Q: What does PBEsol ΔSCF on r²SCAN+rVV10 geometries give for a C atom (in a molecule with no bond to the surface; bonded to 3 H and C; one of 4 alike) of intact adsorbed SiH2(NEt2)2 on am-SiO2 with a surface concentration of 4.1 Si-CH3 moieties per nm² (surface coverage 0.69 nm⁻²) (remark: not checked against measurements; one small patch, and a learned potential made the glass)?
A: The core-level C 1s binding-energy shift (relative to C bonded to 3 H and C in gaseous SiH2(NEt2)2) is -1.14 eV.